Computed values

* non-crystalline SiO₂ with 4.1 surface OH groups per square nanometer, reaction O-[C3H9Si]* + InCp → O-In* + [C3H9Si]C5H5 (InCp = (cyclopentadienyl)indium) at a full inhibitor layer of (dimethylamino)trimethylsilane (bound by SiMe3(NMe2) + H* → SiC3H9* + C2H7N; 2.8 per nm²), less one molecule per cell,, surface cell area 1.45 nm²: r2SCAN+rVV10 (remark: one patch of a glass that a learned potential made; the slab has a lower form) d(Si–C) of the reacting pair at the TS 2.36 Å, d(In–O) of the reacting pair at the TS 2.46 Å, d(Si–O) of the reacting pair at the TS 2.04 Å, transition-state In···C separation, minimum of 5 reacting pairs 2.70 Å, longest of 5 reacting In–C distances in the TS geometry 3.10 Å